We ran AM05+U on Y2VFeO2Se4 (C2/m) (remark: doubtful: it includes the strain energy of another functional's geometry) and found that its energy of mixing from YVOSe2 and YFeOSe2 in the C2/m structure is -3.622 meV/atom.